DFT results

Cd₂₄O₃₂WZn₇ (Cm) was studied in r2SCAN, where its crystal density equals 6.48 g/cm^3, its E_hull (compound itself excluded from the hull) equals 93 meV/atom, its E_coh equals 3.39 eV/atom and its DOS(EF) equals 0.09 per eV per atom.

La₂PbSe₄ (I4̄2d) was studied in r2SCAN+rVV10, where its crystal density equals 7.02 g/cm^3, its E_hull (compound itself excluded from the hull) equals 9 meV/atom and its E_coh equals 5.05 eV/atom.

NaGaP (C2/m) was studied in r2SCAN+rVV10, where its crystal density equals 3.25 g/cm^3, its E_hull (compound itself excluded from the hull) equals -4 meV/atom and its E_coh equals 3.06 eV/atom.

Within r2SCAN+rVV10, chalcopyrite AlCuSe₂ is found to have a crystal density of 4.83 g/cm^3, an E_hull (compound itself excluded from the hull) of -35 meV/atom and an E_coh of 4.06 eV/atom. In experiments on it, the density is 4.7 g/cm³ (chalcopyrite).

shandite-type Ni₃S₂Sn₂ was studied in r2SCAN, where its crystal density equals 6.95 g/cm^3, its E_coh equals 4.16 eV/atom and its DOS(EF) equals 0.405 per eV per atom. In experiments on Ni3S2Sn2 (R-3m), the density is 6.97 g/cm³ (rhombohedral, calculated from X-ray cell).

Within r2SCAN, Ca₆O₈Ti (Fm3̄m) is found to have a crystal density of 3.31 g/cm^3, an E_hull (compound itself excluded from the hull) of 15 meV/atom and an E_coh of 5.94 eV/atom.

Cd₇Hg₈O₁₆Sb (C2/m) was studied in HSE06, where its crystal density equals 8.68 g/cm^3 and its E_hull (compound itself excluded from the hull) equals 68 meV/atom.

Within r2SCAN, FeGa (Pm3̄m) (non-spin-polarized) is found to have a crystal density of 8.96 g/cm^3, an E_coh of 3.52 eV/atom and a DOS(EF) of 1.587 per eV per atom.

Ba₂O₅Se (P2₁/c) was studied in PBEsol, where its crystal density equals 4.88 g/cm^3 and its E_hull (compound itself excluded from the hull) equals 14 meV/atom.

Within r2SCAN, BiCuPtS2 (Cmc21) is found to have a crystal density of 8.84 g/cm^3, an E_hull (compound itself excluded from the hull) of 82 meV/atom, an E_coh of 3.89 eV/atom and a DOS(EF) of 0.52 per eV per atom.

Within r2SCAN+rVV10, MgSc2Te4 (Fd-3m) is found to have a crystal density of 4.74 g/cm^3, an E_hull (compound itself excluded from the hull) of 8 meV/atom and an E_coh of 4.21 eV/atom.

Within r2SCAN, stannite Cu₂HgSiTe₄ (I4̄2m) is found to have a crystal density of 6.42 g/cm^3, an E_hull (compound itself excluded from the hull) of 0 meV/atom and an E_coh of 2.90 eV/atom. Experiment gives Cu2HgSiTe4 (I-42m) a density of 6.5416 g/cm³ (tetragonal, calculated from X-ray cell).

NiSn15Te16 (R3m) was studied in r2SCAN+rVV10, where its crystal density equals 6.46 g/cm^3, its E_hull (compound itself excluded from the hull) equals 39 meV/atom, its E_coh equals 3.27 eV/atom and its DOS(EF) equals 0.07 per eV per atom.

Al₂AsBi (I4̄2d) was studied in r2SCAN+rVV10, where its crystal density equals 5.23 g/cm^3, its E_hull (compound itself excluded from the hull) equals 44 meV/atom and its E_coh equals 3.53 eV/atom.

Ge₁₁Ta₁₈W (C2) was studied in r2SCAN, where its crystal density equals 14.09 g/cm^3, its E_hull (compound itself excluded from the hull) equals 148 meV/atom, its E_coh equals 6.72 eV/atom and its DOS(EF) equals 0.42 per eV per atom.

Within r2SCAN, Mg2PN3 (Cmc21) is found to have a crystal density of 3.12 g/cm^3 and an E_coh of 4.65 eV/atom.

Within r2SCAN+rVV10, BiSe₂Y₄ (Cmcm) is found to have a crystal density of 6.37 g/cm^3, an E_hull (compound itself excluded from the hull) of 21 meV/atom, an E_coh of 5.10 eV/atom and a DOS(EF) of 0.45 per eV per atom.

Ba₃PdSb₂ (Pnma) was studied in r2SCAN+rVV10, where its crystal density equals 5.89 g/cm^3, its E_hull (compound itself excluded from the hull) equals -17 meV/atom and its E_coh equals 3.95 eV/atom.

GaSe₃Y (Cmc2₁) was studied in rev-vdW-DF2, where its crystal density equals 4.77 g/cm^3 and its E_hull (compound itself excluded from the hull) equals 49 meV/atom.

Within r2SCAN+U, FeO₁₁PbV₅ (Cmc2₁) is found to have a crystal density of 5.92 g/cm^3 and an E_hull (compound itself excluded from the hull) of 14 meV/atom.

Within r2SCAN, Ti8C3N (P63mc) is found to have a crystal density of 4.62 g/cm^3, an E_hull (compound itself excluded from the hull) of 39 meV/atom, an E_coh of 6.32 eV/atom and a DOS(EF) of 0.58 per eV per atom.

Within r2SCAN, BCo₂Fe₂Sm (Cmm2) is found to have a crystal density of 8.25 g/cm^3, an E_hull (compound itself excluded from the hull) of 117 meV/atom and a DOS(EF) of 0.38 per eV per atom.

Within rev-vdW-DF2, Ge3As2P (C2/m) is found to have a crystal density of 4.83 g/cm^3 and an E_hull (compound itself excluded from the hull) of 4 meV/atom.

Within r2SCAN, Al₂Co₃Si (P3̄m1) is found to have a crystal density of 6.53 g/cm^3, an E_hull (compound itself excluded from the hull) of 4 meV/atom, an E_coh of 4.86 eV/atom and a DOS(EF) of 0.32 per eV per atom.